Calculated properties

ThN, (001)-oriented film, about 13 Å thick, with Sc for the outermost Th; HSE06; theoretical Eg 0.00 eV
Ta2O5 (Pmmn, orthorhombic), vanadium substituting for tantalum, 25% V; HSE06; theoretical maximum bandgap in the neighbourhood of the Fermi energy 3.139 eV; theoretical energy separation between the highest filled and lowest empty states 3.139 eV; vs experimental value: undoped Ta2O5 (phase not stated): band gap 3.9 eV
Ni8ZnSi2 (001) (Immm, orthorhombic), 15.8 Å film; r²SCAN+rVV10; E_surf 2.77 J m⁻²
ZrTi3C2S2 (P3m1, trigonal), neutral zirconium-site vacancy, 32-atom cell, from the pure elements; r2SCAN; ΔEf 4.42 eV